First-principles data

At the r2SCAN meta-GGA level, HfAuCuZn [F-43m] shows a V/N of 16.0 Å³/atom.

According to BEEF-vdW, Rb2ZnGeSe4 [I-42m] has a VRH shear modulus G of 11.08 GPa, a VRH-averaged elastic modulus E of 27.82 GPa, an elastic tensor component C11 of 32.50 GPa, an elastic tensor component C12 of 10.35 GPa and an elastic tensor component C13 of 5.50 GPa.

At the MACE-MPA-0 (machine-learned potential) level, Rh2ZnAl [Fm-3m] (remark: without LO-TO splitting) shows a highest phonon wavenumber at q = 0 (without LO–TO splitting) of 280 cm-1.

According to HISS+SOC, Ta3WMo2 [P4/mmm] has a V/N of 16.6 Å³/atom.